Computed values

r2SCAN predicts that the Rh–AlP(001) interface has an interface energy of -0.87 J m-2.